Calculated properties

Zn2(CO3)(OH)2 (P21/c) was studied in r2SCAN meta-GGA, where its total magnetic moment per atom equals 0.00 μB per atom.

Within r²SCAN+rVV10, with faces that a learned potential relaxed and DFT didn't, Bi8 Cs1 O1 Ru2 Ti18 (No. 164) (face: (0 0 1)) is found to have a formation energy of a 5 nm nanoparticle from MLIP-relaxed slabs (no DFT relaxation) of -0.283 eV/atom.